DFT results

Crystal & Space group & Method & Hole eff. mass (directional harmonic avg.) [m_0] \\
\hline
Ag$_{3}$NbS$_{3}$Te & R3m, #160 & DFT (r2SCAN) & 0.673 \\